Calculated properties

[HSE06 hybrid DFT] interstitial O near the interface of orthorhombic Hf0.5Zr0.5O2(100) on amorphous Al2O3, 4.4 Å into the amorphous Al2O3 from interface 1, bonded to 3 Al at charge 0, bonded to 3 Al at charge -2 (remark: one site in one model; the defect moves or rebonds away from this site; not converged with the cell's size; its depth differs with its charge; this method missed its lab check): defect charge transition energy (0/-2) above the valence band edge of orthorhombic Hf₀.₅Zr₀.₅O₂ = 2.58 eV, (0/-2) thermodynamic charge transition level referenced to the conduction-band minimum of orthorhombic Hf₀.₅Zr₀.₅O₂, positive downward = 2.99 eV, (0/-2) charge transition level above the VBM of amorphous Al₂O₃ = 2.15 eV, depth of the (0/-2) defect level below the conduction band edge of amorphous Al₂O₃ = 3.29 eV